Calculated properties

We ran HSE06@PBE on strontium nitride fluoride (Sr2NF) (No. 166) and found that its computed E_g is 2.46 eV. When FeTaS4 (No. 187) ((0001) biaxial strain, ε = -1.5%) is calculated with PBE+D3(BJ), the computed E_g is 0.00 eV. When Y2Sc2AlN5 (Cm) is calculated with PBE, the computed E_g is 0.47 eV. We ran r2SCAN+rVV10 on a 2D slab of Zr3SSe3Te2 and found that its computed E_g is 0.31 eV. We ran r2SCAN+rVV10 on Sr5Al9 (R-3m) (+2% biaxial strain in the (0001) plane) and found that its computed E_g is 0.00 eV. We ran PBE on Pd6GeBi (R-3m) and found that its computed E_g is 0.00 eV. When a 2D slab of gallium telluride (GaTe) (in-plane uniaxial ε = +3%, ⊥ shortest lattice translation) is calculated with PBE+D3(BJ), the computed E_g is 1.35 eV. When Li2SbAsO6 (R-3) (R-3 order with 0% unlike pairs) is calculated with PBEsol, the computed E_g is 2.96 eV. We ran PBE on PbCdSSe (No. 160) (uniaxial strain ∥ [0001]: +2%) and found that its computed E_g is 0.66 eV. When 2H-tin disulfide ((0001) biaxial strain, ε_∥ = +3%, ε_⊥ = 0) is calculated with GW (G0W0 from PBE), the computed E_g is 1.90 eV. Measurements on SnS2 (P-3m1) find a band gap of 2.22 eV (single crystal, n-type, grown by chlorine vapor transport). When ordered MoS1.25Se0.75 (No. 6) is calculated with HSE06@PBE, the computed E_g is 1.17 eV. We ran LAK on ordered Ba0.5Ca0.5ZrO3 (No. 123) and found that its computed E_g is 3.91 eV.